clean copper (111) surface, reaction Hf(NMe2)4 → Hf(NMe2)3* + NMe2* (Hf(NMe2)4 = tetrakis(dimethylamido)hafnium) at a full inhibitor layer of methanethiol (bound by MeSH → CH3S* + ½ H2; 6.1 per nm²), less one molecule per cell,, at a gas pressure of 10 Pa, in a 1.48 nm² simulation cell / transition-state theory on optB88-vdW//r2SCAN+rVV10 (remark: not checked against measurements; the inhibitors move aside, over an unknown barrier; the product can fall back, so it assumes a further step that takes 1 s; with estimated vibrations) / log₁₀ of the net reaction rate per surface site (s⁻¹) at 150 °C, side reactions ignored: -17.4 / log₁₀ of the net reaction rate per surface site (s⁻¹) at 250 °C, side reactions ignored: -17.6 / log₁₀ of the net reaction rate per surface site (s⁻¹) at 350 °C, side reactions ignored: -17.7
clean tungsten (110) surface, reaction HfCl4 → HfCl3* + Cl* at a full inhibitor layer of hexafluoroacetylacetone (enol) (bound by Hhfac → C5HO2F6* + ½ H2; 2.0 per nm²), less one molecule per cell,, at a gas pressure of 10 Pa, in a 1.48 nm² simulation cell / transition-state theory on optB88-vdW//r2SCAN+rVV10 (remark: not checked against measurements; the product can fall back, so it assumes a further step that takes 1 s; with estimated vibrations) / log₁₀ of the net reaction rate per surface site (s⁻¹) at 150 °C, side reactions ignored: 2.6 / log₁₀ of the net reaction rate per surface site (s⁻¹) at 250 °C, side reactions ignored: 2.2 / log₁₀ of the net reaction rate per surface site (s⁻¹) at 350 °C, side reactions ignored: 2.0
Cu2O(100) with 5.6 bridging OH per nm² (a model of copper's native oxide), reaction C5H7O2* + H2O → Hacac + OH* at a full inhibitor layer of acetylacetone (enol) (bound by Hacac + OH* → C5H7O2* + H2O; 2.8 per nm²), 1.43 nm² cell, gas at 10 Pa / transition-state theory on rev-vdW-DF2//r2SCAN+rVV10 (remark: r2SCAN+rVV10 missed its lab check on layers' densities and losses; a higher saddle may lie on the way; the saddle covers only part of the step; the top comes before the co-reactant splits) / log₁₀ of the net reaction rate per surface site (s⁻¹) at 150 °C, side reactions ignored: -5.4 / log₁₀ of the net reaction rate per surface site (s⁻¹) at 250 °C, side reactions ignored: -4.3 / log₁₀ of the net reaction rate per surface site (s⁻¹) at 350 °C, side reactions ignored: -3.4 / log₁₀ of the net reaction rate per surface site (s⁻¹) at 450 °C, side reactions ignored: -2.9
amorphous SiO2 with 4.1 OH per nm², reaction [C2F3O2]* + HfCl4 → Cl* + [C2F3O2]HfCl3 at a full inhibitor layer of CF3COOH (bound by CF3COOH + OH* → C2O2F3* + H2O; 3.4 per nm²), less one molecule per cell,, 1.45 nm² cell, gas at 10 Pa / transition-state theory on rev-vdW-DF2//r2SCAN+rVV10 (remark: not checked against measurements; one patch of a glass that a learned potential made; the slab has a lower form; with estimated vibrations) / log₁₀ of the net reaction rate per surface site (s⁻¹) at 150 °C, side reactions ignored: -7.2 / log₁₀ of the net reaction rate per surface site (s⁻¹) at 250 °C, side reactions ignored: -6.0 / log₁₀ of the net reaction rate per surface site (s⁻¹) at 350 °C, side reactions ignored: -5.2